DFT results

BSiPN₄ [R3], biaxial ε∥ = +1.5%, (101̄0) plane / GGA-PBEsol / lowest ω_opt(Γ) (< 0 if imaginary) 211.7 cm^-1 / mean high-frequency relative permittivity 3.829 / mean long-wavelength refractive index 1.957
ordered FeSn₀.₅Ge₀.₅ [Fm3̄m] / r²SCAN (remark: without LO-TO splitting) / highest phonon wavenumber at q = 0 (without LO–TO splitting) 223 cm^-1
cesium calcium iodide [Cmcm] / HSE / E_form -1.85 eV per atom
Cs₂CoS₂F [P3̄m1] / GGA-PBEsol (remark: doubtful) / static dielectric constant 13.7
Hf4AgZnN2 [P-6m2] / PBEsol+SOC / computed E_gap 0.00 eV
CaScTeSe [R3m], in the CaYTeSe lattice / r²SCAN / density of states within about 0.2 eV of the Fermi energy 0.614 states/eV per atom / average vF 3.631 10⁵ m/s / free-carrier plasma energy averaged over all directions 3.185 eV / intraband plasma frequency ωp (E ∥ ab) 3.507 eV / free-carrier plasma energy in the c direction 2.416 eV / ⟨ρλ⟩ (orientational average) 20.72 10⁻¹⁶ Ω m²
TaNbTi2C2 [P3m1] / MACE-MPA-0 (machine-learned potential) / elastic constant C44 35.60 GPa / Poisson's ratio νH in the Hill approximation 0.342 / longitudinal wave speed cL in a polycrystal 5.981 km/s / isotropic aggregate VS 2.934 km/s / Debye characteristic temperature from elastic data 411.8 K
diyttrium carbide [P3̄m1] / AM05 / computed E_gap 0.00 eV [measured: Y2C (R-3m): band gap 0 eV (metallic, no gap)]
Li2CaSiS4 [I-42m] / GGA-PBEsol / Debye characteristic temperature from elastic data 399.5 K
xenotime-type lutetium arsenate, at a pressure of 6 GPa / r²SCAN / ρ 7.167 g/cm^3
Ge₂TeSe₄S₂ [C2], [010] axis strained uniaxially by -1% / rVV10 / density of states within about 0.2 eV of the Fermi energy 0.196 states/eV per atom / E(ε) − E(0) 0.487 meV per atom / uniaxial stress σ (positive in tension) -0.632 GPa
CuAl₂AsS₂ [I4̄m2] / PET-OMat-S (machine-learned potential) (remark: without LO-TO splitting) / highest phonon wavenumber at q = 0 (without LO–TO splitting) 433 cm^-1